Crystal & Space group & Method & Result \\
\hline
PbPdK2 & Fm-3m & HSE06 with spin-orbit coupling & band gap by HSE06 with spin-orbit coupling 0.00 eV; topological band gap by HSE06 0.00 eV \\
TlCs2H2 & R-3m & HSE06 with spin-orbit coupling & band gap by HSE06 with spin-orbit coupling 0.89 eV; topological band gap by HSE06 0.89 eV \\
Pb2Sc2Ca2O & I4/mmm & HSE06 with spin-orbit coupling & band gap by HSE06 with spin-orbit coupling 0.00 eV \\
half-Heusler hafnium nickel tin & - & HSE06 with spin-orbit coupling & band gap by HSE06 with spin-orbit coupling 0.41 eV; inversion energy by HSE06 (negative if inverted) 1.22 eV; topological band gap by HSE06 0.00 eV \\
MgAuP & F-43m & HSE06 with spin-orbit coupling & band gap by HSE06 with spin-orbit coupling 0.00 eV; inversion energy by HSE06 (negative if inverted) -1.80 eV; topological band gap by HSE06 0.00 eV \\
SnTl2O2 & R-3m & HSE06 with spin-orbit coupling & band gap by HSE06 with spin-orbit coupling 0.00 eV; inversion energy by HSE06 (negative if inverted) 0.06 eV \\
WI5Br & C2/m & HSE06 with spin-orbit coupling & band gap by HSE06 with spin-orbit coupling 0.00 eV; inversion energy by HSE06 (negative if inverted) -0.23 eV; topological band gap by HSE06 0.00 eV \\